First-principles data

- the reaction CH3C(CH)C(CH2)CH2* → CH3C(C)C(CH2)CH2* + H* on Ru(10-15): rev-vdW-DF2 breaking C-H bond distance at the TS 1.42 Å, magnitude of the imaginary vibrational wavenumber at the saddle point, slab kept rigid 536 cm⁻¹, net charge on the adsorbate at the saddle point (Bader partitioning) -0.81 e, zero-point energy correction to the forward activation energy -0.14 eV
- cyclo[C(CC)CHCHCHCHCH]* + O* → cyclo[C(CC)CCHCHCHCH]* + OH* on Mo(111): rev-vdW-DF2 breaking C-H bond distance at the TS 1.42 Å, H-O bond length in the transition state (forming bond) 1.21 Å, magnitude of the imaginary vibrational wavenumber at the saddle point, slab kept rigid 1297 cm⁻¹, net charge on the adsorbate at the saddle point (Bader partitioning) -2.63 e, zero-point energy correction to the forward activation energy -0.14 eV